DFT results

Task: estimate the harmonic transition-state theory on r2SCAN+rVV10//rev-vdW-DF2 result for Ru(CH2CHCHCH2)(CO)3(ads) → Ru(CH2CHCHCH)(CO)3(ads) + H(ads) on Ru(0001) at a CH2CHCHCH2 precoverage of 1.9 nm⁻² (supercell area of 1.59 nm²) (remark: the same calculation in rev-vdW-DF2 missed its lab check on clean surfaces' barriers; may be too fast, as any rise to the separated fragments isn't counted).
Answer: log10 of the reactive sticking coefficient at 300 °C, neglecting site blocking by the layer 0.0

Q: What does PBEsol give for chemical (antisite) disorder in CaSi2 (R-3m) (degree of long-range order η = 0.75, 1 for perfect order, 0 for a random alloy) (remark: the lattice partly rebuilt itself on relaxing)?
A: The shortest Ca–Ca distance is 2.99 Å, the minimum Ca–Si nearest-neighbor distance is 2.65 Å and the shortest Si–Si distance is 2.30 Å.

Task: estimate the RPBE//rev-vdW-DF2 result for the elementary step SiF3I* → SiF3* + I* on the Si-terminated (210) surface of HfSi (cell with b < c < a).
Answer: barrier height from the adsorbed reactant to the transition state 0.37 eV and saddle-point energy with respect to the gaseous reactant 0.30 eV

Q: What does HSE06 on r2SCAN geometries give for a Ga atom (bonded to 4 O; 3.63 Å from the defect) at interstitial H (charge -1; as H on metal; nearest metals Zn at 1.8 Å, Ga at 1.8 Å, Zn at 2.2 Å, Zn at 2.5 Å and Zn at 2.7 Å) in amorphous In-Ga-Zn-O (In:Ga:Zn = 1:1:4) (remark: such values missed their lab check; a learned potential made the glass; usually not the lowest form at this charge; the sign means little, as η is near 1)?
A: The ⁷¹Ga quadrupolar coupling constant C_Q is -11.9 MHz.

Q: What does optB88-vdW//rev-vdW-DF2 give for the reaction chd* → cyclo[CH2CHCHCHCHCH]* + H* on Ir(111) precovered with 3.1 acac per nm² (1.61 nm² cell, acac: acetylacetonate, chd: 1,3-cyclohexadiene) (remark: the same calculation in rev-vdW-DF2 missed its lab check on clean surfaces' barriers; the layer has a lower arrangement that the search missed; the layer rearranges into a higher form than its reference, and a lower one may exist; the search may have missed a lower arrangement of the layer; it binds differently on the clean surface; the clean surface's cell may differ in width)?
A: The ETS(covered) − ETS(clean), both relative to the gas phase is 2.56 eV.

Q: What does PBEsol on HSE06 geometries give for Co on Zr's site in monoclinic ZrO2 (P21/c) (charge -1, spin 2, about C1 symmetry, nucleus: Zr with 7 O at 2.05 to 2.29 Å, 3.82 Å from the atom with the most spin) (remark: not checked against measurements)?
A: The ⁹¹Zr nuclear quadrupole coupling constant (NQCC) is -25.5 MHz.

Task: estimate the HISS result for H_i point defect near the interface of a-Al2O3 on a-Si3N4 (distance to interface 2 = 2.3 Å, in a-Si3N4, CN(N) = 1 at q = +1, CN(Al) = 1 and CN(Si) = 1 at q = -1, EF - E_VBM(a-Si3N4) = 0, μ referenced to H2 molecules) (remark: one site in one model; the H stays a proton, with its electrons on the stack's own atoms; not checked against measurements).
Answer: ΔEf, charge state 0 1.90 eV

Task: estimate the HSE06-D3(BJ)//r2SCAN+rVV10 result for the reaction O-H* + SiH2(NEt2)2 → O-SiH2(NEt2)* + HNEt2 (first ligand exchange) on hydroxylated monoclinic HfO2(001), with 7.6 bridging OH per nm² (cell area 1.06 nm²) (remark: r2SCAN+rVV10 missed its lab check on barriers).
Answer: overall Ea (max. rise from any state to a later state, incl. desorption) 0.75 eV

Task: estimate the rev-vdW-DF2 result for the band of the rock of CH3 bonded to Si (mixed with the antisymmetric Si-C stretch of CH3 bonded to Si; the 4th highest in wavenumber of 4 such; 2 modes per cell) at the reacting site after the step SiMe3(NMe2) → SiMe3* + NMe2* on bare InP(110) surface with no adsorbates (1.5 nm² surface cell) (remark: the product may have lower forms).
Answer: intensity-weighted centroid of the harmonic frequencies 689 1/cm

Q: What does PBE0-D3(BJ)/SMD//B3LYP-D4 with no outer waters give for the aqueous conversion of [WOF2(OH)2]⁻ (distorted trigonal bipyramidal, doublet) to [WOF2(OH)2(H2O)]⁻ (octahedral, doublet) (balanced by liquid water) (remark: not checked against measurements)?
A: The standard Gibbs free energy change at 25 °C is 7.5 kJ/mol.

Task: estimate the r²SCAN result for substitutional lead at the Σ7 (321)[-111] symmetric tilt grain boundary of fcc Au (Pb at one atom per 0.32 nm² of GB, loading along the GB normal at 0 K, no Poisson relaxation, 44-site bicrystal cell, narrowest dimension 5.1 Å, GB separation 12 Å, strain from clean bicrystal length L0, σ > 0 in tension).
Answer: normal stress at 12% strain 5.7 GPa, normal stress at 15% strain 6.7 GPa and normal stress at 18% strain 5.7 GPa

Task: estimate the LAK on r2SCAN geometries result for an O atom (of a hydroxyl; neighbours Ga at 1.95 Å (which has 4 O), Zn at 1.98 Å (4 O); H at 1.002 Å; 1.0 Å from the defect) at interstitial H (charge +1; as a hydroxyl; nearest metals Ga at 2.3 Å, Zn at 2.3 Å, Zn at 2.7 Å, Ga at 2.8 Å and In at 3.0 Å) in reduced-density amorphous InGaZnO4 (ρ = 5.53 g cm⁻³) (remark: such values missed their lab check; a learned potential made the glass).
Answer: nuclear quadrupole coupling constant C_Q of ¹⁷O 6.37 MHz and electric field gradient asymmetry parameter 0.31

Q: What does LC-ωPBE-D3(BJ)/SMD//B3LYP-D4 give for the oxidation of the Si–Ge bond in SiH3-GeH3 (a cluster model of SiGe) by aqueous H2O2 in the presence of NH3 (3 explicit H2O added, c(etchant) = 1 mol/L, etchant parts already associated, alternative path other than the lowest, multistep oxidation) (remark: this method missed its lab check; the vibrations don't confirm a saddle; ωB97M-V's barriers for Ge and SiGe are far above those from measured etch rates)?
A: The Gibbs free energy barrier at 25 °C (largest rise from the reactants or any preceding minimum) is 130.4 kJ/mol.

Q: What does r2SCAN with semicore states give for an O atom (bonded to 3 Ga at 1.85 to 1.92 Å) in amorphous In-Ga-Zn-O (In:Ga:Zn = 1:2:1) (defect-free, melt-quenched sample 7) (remark: such values missed their lab check; a learned potential made the glass)?
A: The nuclear quadrupole coupling constant C_Q of ¹⁷O is 4.78 MHz.

Q: What does TASK give for a V_O–N complex near the a-Al2O3/β-Ga2O3(-201) interface (0.7 Å deep in a-Al2O3, measured from interface 2) (remark: one site in one model; a metastable level in HSE06; the defect moves or rebonds away from this site; includes a wider rearrangement of the stack; an unsure charge correction; the same calculation in HSE06 missed its lab check)?
A: The Fermi-level position of the +4/+3 charge-state crossover above the β-Ga2O3 VBM is 1.06 eV.

Q: What does r2SCAN+rVV10 give for a single Ni adatom at an A step (with a square microfacet) of Pd(111) (remark: this method missed its lab check on metal adatoms; the slab's magnetism may be an artefact)?
A: The atomic adsorption energy at the ascending step edge, relative to the free atom (negative if bound) is -4.567 eV.